First-principles data

Mo8SiGe3 (space group P422) / r²SCAN+SOC / E$_{form}$ -0.04 eV per atom
tetragonal NbAlPb$_2$O$_6$ (space group P4/mmm, #123) / HSE (remark: doubtful) / electron effective mass m* 0.43 mₑ
orthorhombic MoBiN$_3$ (space group Cmcm, #63), on the lattice of YMoN3 / HSE / theoretical minimum direct energy gap 2.084 eV
trigonal InCdCrF$_6$ (space group P312, #149) / LDA+U / magnetic moment 0.33 μ_B/atom
tetragonal EuP2O4I (space group #123) / HSE / theoretical energy band gap 0.00 eV
tetragonal Au$_3$RhV$_4$ (space group I4/mmm, #139) / r²SCAN / arithmetic mean of the Voigt and Reuss shear moduli 101.2 GPa / Hill-averaged Young's modulus 262.2 GPa / elastic modulus C$_{11}$ 404.5 GPa / elastic modulus C$_{12}$ 85.33 GPa / elastic modulus C$_{13}$ 154.7 GPa / elastic modulus C$_{33}$ 323.8 GPa
monoclinic NiV (space group P2$_1$/m, #11), +1.6% uniaxial strain along [010] / SevenNet-l3i5 (machine-learned potential) / minimum optical phonon frequency ω$_{min}$ at the Γ point (imaginary modes negative) 101.3 cm-1
tetragonal AlB$_2$N$_3$ (space group I$\bar{4}$m2, #119), +2.25% biaxial strain in the (110) plane, other dimensions held / GGA-PBEsol / strain energy E$_s$ 15.77 meV atom⁻¹ / mean in-plane stress σ$_∥$ (positive = tensile) 14.94 GPa
SrMoF6 (space group I4/m), -2% uniaxial strain along [110] / GGA-PBEsol / density of electronic states g(E) within roughly 0.2 eV on either side of the Fermi level 0.969 states/eV per atom / spin polarization around the Fermi energy 100 % / largest on-site spin moment 1.230 Bohr magnetons
trigonal ordered Cd$_{0.2}$Zn$_{0.8}$Te (space group P3m1, #156) / r²SCAN+rVV10 / V/N 29.4 A^3/atom
trigonal Cd$_3$HgSe$_3$Te (space group P3m1, #156), on the lattice of HgZn3Se3Te / HSE / theoretical energy band gap 0.66 eV
Ba5SSe4 (space group Immm), +0.8% uniaxial strain along [010] / DFT-LDA / strain energy E$_s$ 0.728 meV atom⁻¹ / σ (uniaxial, tension positive) 0.851 GPa